DFT results

| compound | case | method | remark | result |
|---|---|---|---|---|
| Si(100)-(2×1), with one H on each dimer atom | etch step (*Si)2Si(OH)2 + H2O(g) → (*Si)Si(OH)3 + *SiH (H2O breaking the Si-Si back bond; once the site has reacted with 1 H2O), 1.18 nm² cell | transition-state theory on ωB97M-V//r2SCAN+rVV10 with a CCSD(T) cluster correction | r2SCAN+rVV10 missed its lab check on barriers | log10 of the rate per vacant site in s⁻¹ for barrier crossing from the gas phase, 1 Torr and 25 °C -17.3; log10 of the rate per vacant site in s⁻¹ for barrier crossing from the gas phase, 1 Torr and 250 °C -9.2; log10 of the rate per vacant site in s⁻¹ for barrier crossing from the gas phase, 1 Torr and 600 °C -4.8; log10 k (k in s⁻¹) at 25 °C, starting from the adsorbed state -13.4; log10 k (k in s⁻¹) at 250 °C, starting from the adsorbed state -2.6; log10 k (k in s⁻¹) at 600 °C, starting from the adsorbed state 3.0 |
| α-cristobalite SiO2(101) with 4.9 single silanols per nm² | etch step (*O)3SiBr + HF(g) → (*O)3SiF + HBr(g) (HF replacing Br), 1.63 nm² cell | transition-state theory on HSE06-D3(BJ)//r2SCAN+rVV10 with a CCSD(T) cluster correction | r2SCAN+rVV10 missed its lab check on barriers | base-10 logarithm of the reaction rate in s⁻¹ per unoccupied site, starting from the gaseous reactant at 1 Torr and 25 °C -19.7; base-10 logarithm of the reaction rate in s⁻¹ per unoccupied site, starting from the gaseous reactant at 1 Torr and 250 °C -10.2; base-10 logarithm of the reaction rate in s⁻¹ per unoccupied site, starting from the gaseous reactant at 1 Torr and 600 °C -5.1; log₁₀ of the surface reaction rate constant k (s⁻¹) from the adsorbed state at 25 °C -17.3; log₁₀ of the surface reaction rate constant k (s⁻¹) from the adsorbed state at 250 °C -4.6; log₁₀ of the surface reaction rate constant k (s⁻¹) from the adsorbed state at 600 °C 2.2 |
| otherwise H-passivated Ge(110) surface | reaction SbH3(g) → SbH2* + H* (dissociative adsorption) at two bonded surface atoms (bare Ge and bare Ge), 1.36 nm² cell | transition-state theory on HSE06-D3(BJ)//r2SCAN+rVV10 with a CCSD(T) cluster correction | r2SCAN+rVV10 missed its lab check on barriers | log₁₀ of the rate of crossing the barrier from the gas, per free site, in s⁻¹, at p = 1 Torr and T = 300 °C 2.5; log₁₀ of the rate of crossing the barrier from the gas, per free site, in s⁻¹, at p = 1 Torr and T = 400 °C 2.4; log₁₀ of the rate of crossing the barrier from the gas, per free site, in s⁻¹, at p = 1 Torr and T = 500 °C 2.4; log10 k (s⁻¹) for barrier crossing from the adsorbed state, 300 °C 6.8; log10 k (s⁻¹) for barrier crossing from the adsorbed state, 400 °C 7.7; log10 k (s⁻¹) for barrier crossing from the adsorbed state, 500 °C 8.3 |
| hydrogen-passivated (2×1) reconstruction of the silicon (001) surface, outside the reaction site | reaction SiHCl3(g) → SiHCl2* + Cl* (dissociative adsorption; SiHCl2 goes to the Ge atom and Cl to the Si atom) at neighbouring atoms of two dimers in one row (bare Si and bare Ge), 2.36 nm² cell | transition-state theory on HSE06-D3(BJ)//r2SCAN+rVV10 | r2SCAN+rVV10 missed its lab check on barriers | log₁₀ of the rate of crossing the barrier from the gas, per free site, in s⁻¹, at p = 1 Torr and T = 400 °C 3.4; log₁₀ of the rate of crossing the barrier from the gas, per free site, in s⁻¹, at p = 1 Torr and T = 600 °C 3.0; log₁₀ of the rate of crossing the barrier from the gas, per free site, in s⁻¹, at p = 1 Torr and T = 800 °C 2.8; log₁₀ of the rate of crossing the barrier from the gas, per free site, in s⁻¹, at p = 1 Torr and T = 1000 °C 2.7; log10 k (s⁻¹) for barrier crossing from the adsorbed state, 400 °C 10.3; log10 k (s⁻¹) for barrier crossing from the adsorbed state, 600 °C 10.7 |
| β-Si3N4(0001) (OH: 6.0 nm⁻², NH: 6.0 nm⁻²) | etch step (*N)2(*NH)SiF + H2O(g) → (*N)2SiF(OH)···*NH2 (H2O adding across the Si-N back bond (to *NH)), 1.50 nm² cell | transition-state theory on HSE06-D3(BJ)//r2SCAN+rVV10 with a ωB97M-V cluster correction | r2SCAN+rVV10 missed its lab check on barriers; the surface is metastable, as it has a lower form | base-10 logarithm of the reaction rate in s⁻¹ per unoccupied site, starting from the gaseous reactant at 1 Torr and 25 °C -22.1; base-10 logarithm of the reaction rate in s⁻¹ per unoccupied site, starting from the gaseous reactant at 1 Torr and 250 °C -11.8; base-10 logarithm of the reaction rate in s⁻¹ per unoccupied site, starting from the gaseous reactant at 1 Torr and 600 °C -6.2; log₁₀ of the surface reaction rate constant k (s⁻¹) from the adsorbed state at 25 °C -19.6; log₁₀ of the surface reaction rate constant k (s⁻¹) from the adsorbed state at 250 °C -6.0; log₁₀ of the surface reaction rate constant k (s⁻¹) from the adsorbed state at 600 °C 1.2 |